gaseous ZrMe4, name: tetramethylzirconium / CCSD(T)//ωB97X-D3(BJ) (remark: not checked against measurements) / vertical ionization potential: 9.47 eV / IE_ad: 8.63 eV / adiabatic EA: 0.11 eV / negative-ion vertical detachment energy: 0.65 eV
gaseous HfF2(NH3), name: amminedifluorohafnium / ωB97M-V//ωB97X-D3(BJ) (remark: the spin-orbit correction may lower a closed shell slightly too much) / spin multiplicity of the lowest electronic state: 1
3C polytype of SiC (F-43m) with boron substituting for 3.12% of the carbon at a dopant density of 1.5×10²¹ cm⁻³, neutral dopants in a periodic supercell, undoped r2SCAN lattice parameters, without SOC / LAK on r2SCAN geometries (remark: not checked against measurements; its carriers are neither clearly free nor bound) / energy shift of the bottom of the conduction band on doping, with the cores of the host atoms lined up: 0.068 eV / remaining spectral weight at the bottom of the conduction band: 99 % / atom-projected weight of B at the conduction band edge E$_{C}$: 0.9 % / CBM spin splitting (minority − majority): -0.001 eV
pyrrole adsorbed on Si(100)-(2×1), with one Cl on each dimer atom, 0.85 intact molecules per nm² / rev-vdW-DF2//r2SCAN+rVV10 (remark: not checked against measurements) / adsorption energy E$_{ads}$ (negative = exothermic): -0.27 eV
a-InGaZnO$_{4}$ cooled at a rate of 270 × 10¹² K/s, O atom (bonded to 3 In and 1 Zn at 1.88 to 2.49 Å), quenched sample no. 4, free of defects / r2SCAN meta-GGA (remark: such values missed their lab check; a learned potential made the glass) / ¹⁷O quadrupolar coupling constant C_Q: -2.23 MHz / electric field gradient asymmetry parameter: 0.49
Mo (space group Im-3m), step along [01-1] (that of faces tilted towards (111)) on the (211) surface, unreconstructed, one layer high, from the vicinal (855) surface with terraces 11.7 Å wide, for the Mo atom with 10 neighbours within 3.25 Å / GGA-PBEsol / outward displacement from the bulk position normal to the vicinal surface: -0.07 angstrom / average relative bond-length change Δd/d$_{bulk}$: -1.6 % / occupied d-band center relative to the Fermi level: -2.52 eV
two-atom system of uncharged H and As in free space, ΔE = E$_{pair}$ − ΣE_atom, lowest electronic state identified / scalar-relativistic LDA (remark: not checked against measurements) / interatomic potential energy U(r) at r = 0.05 Å: 6443.2 eV / interatomic potential energy U(r) at r = 0.07 Å: 4043.2 eV / interatomic potential energy U(r) at r = 0.1 Å: 2376.0 eV / interatomic potential energy U(r) at r = 0.125 Å: 1662.3 eV / interatomic potential energy U(r) at r = 0.15 Å: 1215.0 eV / interatomic potential energy U(r) at r = 0.2 Å: 699.4 eV
amorphous In-Ga-Zn oxide (In:Ga:Zn = 1:1:2), Zn atom (bonded to 4 O; to 5 O without the defect; 2.54 Å from the defect) at interstitial H (charge -1; as a hydroxyl; nearest metals Zn at 2.5 Å, Zn at 2.5 Å, Zn at 2.6 Å, Ga at 2.7 Å and In at 2.8 Å) / HSE06 on r2SCAN geometries (remark: such values missed their lab check; a learned potential made the glass; metals trap two of the electrons, and in HSE06 such forms are almost never as stable as charge +1; includes a lasting rearrangement of the glass; the sign means little, as η is near 1) / QCC C_Q for Zn-67: -18.9 MHz